[N12] Mg2Zn3Al (space group R-3m): mean atomic volume = 16.7 A^3/atom
[HSE06+D3(BJ)] BiSbSe2Te (space group P21/m), at 3 GPa: mean atomic volume = 26.5 A^3/atom
[HSE06] Al2SbAs (space group P4/mmm), +2.4% axial strain along [110] at fixed cross-section: density of states within about 0.2 eV of the Fermi energy = 0.389 states/eV per atom, mean Fermi velocity ⟨vF⟩ = 7.502 10⁵ m/s, uniaxial stress (tension positive) = 3.347 GPa
[r²SCAN] HfV2C3 (space group P-3m1): phonon-limited basal-plane resistivity at 300 K = 88.92 μΩ·cm, ρc (phonon-limited, 300 K) = 76.25 μΩ·cm, λ = 1.046, average distance an electron travels between collisions at 300 K = 3.021 nm
[BEEF-vdW] Ni2CuGa (space group I-4m2), cell parameters taken from Ni2CuAl: density of states within about 0.2 eV of the Fermi energy = 0.563 states/eV per atom, mean Fermi velocity ⟨vF⟩ = 4.747 10⁵ m/s, maximum spin magnetic moment on a single atom = 0.000 μ_B, direction-averaged Drude plasma frequency = 5.540 eV, ħω_p,ab = 5.041 eV, c-axis Drude plasma frequency = 6.423 eV
[r²SCAN] Sc2CrAuC (space group P4/mmm), P = 4 GPa (remark: without LO-TO splitting): maximum zone-center phonon frequency (no LO-TO splitting) = 729 1/cm
[SCAN+rVV10] LiNbO3-type ZnSnO3: mean atomic volume = 11.2 A^3/atom
[PBEsol+DMFT] MoFeCoSi (space group F-43m): max. long-lived d moment (PM state) = 1.052 μ_B, largest instantaneous d-electron local moment = 1.920 μ_B, quasi-particle mass in units of the bare band mass = 2.489
[WC] Mg3Zn2O5 (space group R-3m): electron effective mass m* = 0.29 m_0
[HSE06] IrCu (space group I41/amd): theoretical VBM–CBM gap = 0.00 eV
[r²SCAN] TcPd2PtO6 (space group Cmmm): calculated density = 8.913 g/cm3, mean nearest-neighbour distance = 2.016 Å, a = 6.849 Å, b lattice parameter = 10.08 Å, c-axis length = 3.249 Å, average of the 4 shortest interatomic distances from the Tc site = 2.042 Å
[r2SCAN+D4] Al3BN4 (space group P-43m), P = 6 GPa: low-frequency dielectric constant = 9.2